Mg substituting for Ga complexed with Mn substituting for Ga in wurtzite GaN in P63mc (charge +1, spin 1, about Cs symmetry, nucleus: Ga with 4 N at 1.93 to 2.02 Å, 3.2 Å from the atom with the most spin, mean of 2 alike) was studied in DD-PBE0 on HSE06 geometries, where its quadrupole coupling eQVzz/h of ⁶⁹Ga equals 26.9 MHz and its net spin on the atom (in its Voronoi cell) equals 0.010 electrons.